[HSE06] wurtzite ZnO, pair made of aluminum at the zinc position and a zinc-site vacancy (Al_Zn–V_Zn), charge 0, spin 1/2, about C1 symmetry, nucleus: Zn with 4 O at 1.93 to 2.01 Å, 2.01 Å from the atom with the most spin (remark: the isotropic part lacks core polarization): isotropic hyperfine coupling constant of ⁶⁷Zn = -17.2 MHz, axial hyperfine parameter b(⁶⁷Zn) (where A∥ = a + 2b) = 2.12 MHz